Simulation summary

## monoclinic HfO2 (space group P21/c), Cu on Hf's site, charge 0, spin 1/2, about C1 symmetry, nucleus: O with 1 Cu at 1.86 Å and 2 Hf at 2.13 to 2.17 Å, 2.77 Å from the atom with the most spin
r²SCAN on HSE06 geometries results
remark: a lower, rearranged state exists
quadrupole coupling eQVzz/h of ¹⁷O: -7.01 MHz
net spin on the atom (in its Voronoi cell): 0.030 electrons

## zircon-type ZrSiO4, zirconium vacancy (V_Zr), charge -3, spin 1/2, about Cs symmetry, nucleus: O with 1 Si at 1.63 Å and 2 Zr at 2.13 to 2.32 Å, 2.86 Å from the atom with the most spin, mean of 2 alike
DD-PBE0 on HSE06 geometries results
remark: this charge is never the stable one; the state is in doubt; the sign means little, as η is near 1
quadrupole coupling eQVzz/h of ¹⁷O: 2.93 MHz

## wurtzite ZnO (space group P63mc, #186), arsenic dopant on an oxygen site (As_O), charge 0, spin 1/2, about Cs symmetry, nucleus: O with 4 Zn at 1.97 to 1.99 Å, 3.33 Å from the atom with the most spin, mean of 2 alike
r²SCAN on HSE06 geometries results
quadrupole coupling eQVzz/h of ¹⁷O: -0.72 MHz
net spin on the atom (in its Voronoi cell): 0.036 electrons

## alpha-quartz SiO2 (space group P3221), Sn on Si's site next to a vacancy of O, charge -1, spin 1/2, about C1 symmetry, nucleus: O with 2 Si at 1.60 to 1.64 Å, 3.5 Å from the atom with the most spin
r²SCAN on HSE06 geometries results
quadrupole coupling eQVzz/h of ¹⁷O: -5.18 MHz
net spin on the atom (in its Voronoi cell): 0.013 electrons

## beta-Ga2O3, oxygen vacancy (V_O), charge +1, spin 1/2, on the O site with 3 Ga at a mean 1.91 Å, about Cs symmetry, nucleus: O with 4 Ga at 1.92 to 2.09 Å, 4.23 Å from the atom with the most spin
r²SCAN on HSE06 geometries results
remark: this charge is never the stable one
quadrupole coupling eQVzz/h of ¹⁷O: -2.59 MHz
net spin on the atom (in its Voronoi cell): 0.019 electrons

## bixbyite In2O3 (space group Ia-3, #206), titanium-oxygen pair (Ti_In–O_i), charge 0, spin 1/2, on the In site with 6 O at a mean 2.19 Å, about C1 symmetry, nucleus: O with 1 Ti at 2.10 Å, 3 In at 2.12 to 2.23 Å and 1 O at 2.40 Å, 2.4 Å from the atom with the most spin
HSE06 hybrid DFT results
remark: this charge is never the stable one; the sign means little, as η is near 1
quadrupole coupling eQVzz/h of ¹⁷O: -1.05 MHz
field-gradient asymmetry η: 0.97

## monoclinic ZrO2 (space group P21/c), Cu on Zr's site, charge -2, spin 1/2, about C1 symmetry, nucleus: O with 1 Cu at 2.10 Å and 3 Zr at 2.14 to 2.26 Å, 2.1 Å from the atom with the most spin
r²SCAN on HSE06 geometries results
quadrupole coupling eQVzz/h of ¹⁷O: -1.81 MHz
net spin on the atom (in its Voronoi cell): 0.083 electrons

## sapphire (Al2O3), magnesium-vacancy pair (Mg_Al–V_O), charge 0, spin 1/2, about C1 symmetry, nucleus: O with 4 Al at 1.87 to 1.99 Å, 1.94 Å from the atom with the most spin
r²SCAN on HSE06 geometries results
quadrupole coupling eQVzz/h of ¹⁷O: 1.72 MHz
net spin on the atom (in its Voronoi cell): 0.035 electrons

## monoclinic HfZrO4 (space group Pc, #7), gallium dopant on a hafnium site (Ga_Hf), polar orthorhombic phase, Hf and Zr in alternate (001) planes, charge -2, spin 1/2, about C1 symmetry, nucleus: O with 1 Hf at 2.01 Å, 1 Zr at 2.10 Å and 1 Ga at 2.12 Å, 2.12 Å from the atom with the most spin
r²SCAN on HSE06 geometries results
remark: this charge is never the stable one
quadrupole coupling eQVzz/h of ¹⁷O: 1.93 MHz
net spin on the atom (in its Voronoi cell): 0.046 electrons

## wurtzite AlN, oxygen-vacancy pair (O_N–V_Al), charge 0, spin 1, about Cs symmetry, nucleus: O with 3 Al at 1.82 Å, part of the defect, 3.55 Å from the atom with the most spin
r²SCAN on HSE06 geometries results
quadrupole coupling eQVzz/h of ¹⁷O: 3.26 MHz
net spin on the atom (in its Voronoi cell): -0.001 electrons

## quartz-type GeO2, oxygen divacancy (V_O–V_O), charge +1, spin 1/2, about C1 symmetry, nucleus: O with 2 Ge at 1.73 to 1.76 Å, 3.47 Å from the atom with the most spin
r²SCAN on HSE06 geometries results
remark: this charge is never the stable one
quadrupole coupling eQVzz/h of ¹⁷O: -7.05 MHz
net spin on the atom (in its Voronoi cell): 0.048 electrons

## monoclinic InGaZnO4 (space group P2/m, #10), tin-vacancy pair (Sn_In–V_Zn), Ga and Zn ordered in rows, charge 0, spin 1/2, on the In site with 6 O at a mean 2.19 Å, about C1 symmetry, nucleus: O with 2 Ga at 1.89 to 1.91 Å and 1 Zn at 2.04 Å, 2.71 Å from the atom with the most spin
r²SCAN on HSE06 geometries results
remark: this charge is never the stable one
quadrupole coupling eQVzz/h of ¹⁷O: 4.46 MHz
net spin on the atom (in its Voronoi cell): 0.035 electrons